First-principles data

Formula, Space group, Method, DOS near E_F (about ±0.2 eV) [states/eV per atom]
Ir8 V1, No. 139, optB88-vdW, 0.851